{"compound": "Zn2SnO4 (P4122) with W on 25% of the Sn sites (3.1×10²¹ cm⁻³)", "system": "periodic array of neutral dopants, at the undoped r2SCAN lattice, no spin-orbit coupling", "method": "HSE06 on r²SCAN geometries", "remark": "not checked against measurements", "share of the conduction band edge on W [%]": 4.3, "spin splitting of the conduction band edge (minority minus majority) [eV]": 0.012}